Ti3Zn2B5 (R-3m, no. 166) | PBE | heat of formation: -0.80 eV atom⁻¹